| Crystal | System | Functional | Remark | Result |
|---|---|---|---|---|
| bare Pt(111) slab | reaction [C5H6O2]H* + MoCl5 → [C5H6O2]MoCl4* + HCl at a full inhibitor layer of acetylacetone (enol) (bound by Hacac → C5H7O2* + ½ H2; 2.4 per nm²), lateral cell area: 1.67 nm² | rev-vdW-DF2//r2SCAN+rVV10 | not checked against measurements | transition-state energy referenced to the reactants at infinite separation 0.14 eV; ETS − EIS, with the adsorbed state as initial state (IS) 0.81 eV; ΔE_rxn (separated reactants → adsorbed products) -0.28 eV; reaction energy to the fully separated products, referenced to the separated reactants 0.14 eV |
| amorphous SiO₂ surface with an OH density of 4.1 nm⁻² | reaction [C2H5O]* + MoO2Cl2 → Cl* + [C2H5O]MoO2Cl at a full inhibitor layer of ethanol (bound by EtOH + OH* → C2H5O* + H2O; 3.4 per nm²), lateral cell area: 1.45 nm² | ωB97M-V//r2SCAN+rVV10 | not checked against measurements; an unconfirmed saddle; one patch of a glass that a learned potential made; the slab has a lower form | transition-state energy referenced to the reactants at infinite separation 0.52 eV; ETS − EIS, with the adsorbed state as initial state (IS) 1.14 eV |
| amorphous Si₃N₄ film surface with NH₂ and NH site densities of 4.3 and 4.3 nm⁻², respectively | reaction [C4H11N]* + HfCl4 → [C4H11N]·HfCl4 at a full inhibitor layer of butylamine (bound by BuNH2 → C4H11N*; 1.7 per nm²), less one molecule per cell,, lateral cell area: 1.16 nm² | rev-vdW-DF2//r2SCAN+rVV10 | not checked against measurements; its edge-sharing tetrahedra may be unusually reactive; one patch of a glass that a learned potential made; the reference layer relaxed to a lower form; the slab has a lower form | transition-state energy referenced to the reactants at infinite separation -0.23 eV; ETS − EIS, with the adsorbed state as initial state (IS) 2.21 eV; ΔE_rxn (separated reactants → adsorbed products) -0.40 eV; reaction energy to the fully separated products, referenced to the separated reactants 0.66 eV |
| amorphous HfO2 with 6.7 OH per nm² | reaction O-H* + Hf(OtBu)4 → O-Hf(OtBu)3* + tBuOH (Hf(OtBu)4 = tetrakis(tert-butoxo)hafnium) at a full inhibitor layer of (dimethylamino)trimethylsilane (bound by SiMe3(NMe2) + H* → SiC3H9* + C2H7N; 2.5 per nm²), 1.19 nm² cell | HSE06-D3(BJ)//r2SCAN+rVV10 | not checked against measurements; a surface atom is drawn up, over an unknown barrier; one patch of a glass that a learned potential made; the top may be a constrained point on the way into the layer | transition-state energy referenced to the reactants at infinite separation 0.40 eV; inhibitor-induced shift in transition-state energy (inhibited minus uninhibited surface, each at its best site) 2.53 eV |
| bare W(110) slab | reaction [C4H10O3P]H* + HfCp2Me2 → [C4H10O3P]Hf(C5H5)2Me* + CH4 (HfCp2Me2 = bis(cyclopentadienyl)dimethylhafnium) at a full inhibitor layer of butylphosphonic acid (bound by BuPO3H2 → PC4H10O3* + ½ H2; 5.4 per nm²), lateral cell area: 1.48 nm² | rev-vdW-DF2//r2SCAN+rVV10 | not checked against measurements; from a constrained structure, not a true saddle | transition-state energy referenced to the reactants at infinite separation 4.71 eV; ETS − EIS, with the adsorbed state as initial state (IS) 5.24 eV |
| amorphous Si₃₆N₂₂C₂₈H₅₄ (SiCN:H, [H] = 39 at.%) | reaction Si-CH3 + HF → Si-F + CH4 of one molecule with one Si-CH3 bond, at a typical Si–C linkage of 1.86 Å, target Si bonded to 3 N and 1 C, leaving C to 3 H and 1 Si, with Si–C–X angles of 109°, 112° and 113° | r2SCAN on r2SCAN+rVV10 geometries | barely checked against measurements; the glass is a bond-switching model; probably about 0.2 eV too low, to judge by coupled cluster on molecules | reaction barrier measured from the free molecule and the empty glass 1.49 eV; reaction barrier measured from the molecule's most stable state beside the bond 1.87 eV |
| clean TiN(100) surface | reaction [C6H13S]* + MoO2Cl2 → Cl* + [C6H13S]MoO2Cl at a full inhibitor layer of hexanethiol (bound by HexSH → C6H13S* + ½ H2; 5.6 per nm²), less one molecule per cell,, lateral cell area: 1.78 nm² | r2SCAN+rVV10 | not checked against measurements; a lower path may exist; from a constrained structure, not a true saddle; its electronic state is in doubt; the top may be a constrained point on the way into the layer | transition-state energy referenced to the reactants at infinite separation -0.31 eV |
| bare Mo(110) slab | reaction [C6H17N2Si]* + Mo(PhEt)2 → [C6H17N2Si]Mo(PhEt)* + PhEt (Mo(PhEt)2 = bis(ethylbenzene)molybdenum) at a full inhibitor layer of bis(dimethylamino)dimethylsilane (bound by SiMe2(NMe2)2 → SiC6H17N2* + ½ H2; 2.0 per nm²), lateral cell area: 1.54 nm² | optB88-vdW//r2SCAN+rVV10 | not checked against measurements; a structure isn't fully relaxed; an unconfirmed saddle | transition-state energy referenced to the reactants at infinite separation 1.46 eV |
| hydrogenated amorphous silicon carbide (SiC:H) with 42% H (modelled as Si40C44H60) | reaction Si-CH3 + H2O → Si-OH + CH4 of one molecule with one Si-CH3 bond, at one 1.88 Å bond picked as typical, with the attacked Si bonded to 4 C, and the leaving C to 3 H and 1 Si at angles of 106°, 108° and 120° to the bond | r2SCAN+rVV10 | barely checked against measurements; the glass is a bond-switching model; probably about 0.2 eV too low, to judge by coupled cluster on molecules | reaction barrier measured from the free molecule and the empty glass 2.17 eV; reaction barrier measured from the molecule's most stable state beside the bond 2.46 eV |
| amorphous Al2O3 with 7.2 OH per nm² | reaction O-H* + WCl5 → O-WCl4* + HCl at a full inhibitor layer of acetic acid (bound by AcOH + OH* → C2H3O2* + H2O; 5.4 per nm²), less one molecule per cell,, 1.11 nm² cell | HSE06-D3(BJ)//r2SCAN+rVV10 | not checked against measurements; from a constrained structure, not a true saddle; one patch of a glass that a learned potential made; the reference layer relaxed to a lower form; the slab has a lower form | transition-state energy referenced to the reactants at infinite separation 1.39 eV; ETS − EIS, with the adsorbed state as initial state (IS) 3.13 eV; inhibitor-induced shift in transition-state energy (inhibited minus uninhibited surface, each at its best site) 2.93 eV |
| bare Si(001)-2×1 surface | reaction PH3(g) → PH2* + H* (dissociative adsorption; PH2 goes to the Si atom and H to the As atom) at the two atoms of one dimer (bare Si and bare As), 2.36 nm² slab cell | r2SCAN+rVV10 | this method missed its lab check on barriers; a higher saddle may lie on the way | apparent barrier referenced to separated reactants 0.02 eV; energy barrier of the reverse step 1.11 eV |
| hydroxylated m-ZrO₂(-111), bridging OH coverage 4.5 nm⁻² | reaction O-H* + HfCp(OMe)3 → O-Hf(OMe)3* + CpH (HfCp(OMe)3 = (cyclopentadienyl)trimethoxohafnium), lateral cell area: 1.33 nm² | ωB97M-V//r2SCAN+rVV10 | r2SCAN+rVV10 missed its lab check on barriers | transition-state energy referenced to the reactants at infinite separation -2.61 eV |